Calculated properties

Calculations on AsBe2Na2P [P4mm, tetragonal] with DFT-r2SCAN yield a magnetic moment of 0.00 μB per atom.
With r²SCAN+D4, we obtain for Cd3ISbSe3Te [P6_3mc, hexagonal] a magnetic moment of 0.00 μB per atom.
Calculations on InKO5Zn3 [R3m, rhombohedral] with DFT-r2SCAN yield a magnetic moment of 0.00 μB per atom.
With DFT-PBE, we obtain for costibite (cobalt antimony sulfide) a magnetic moment of 0.00 μB per atom.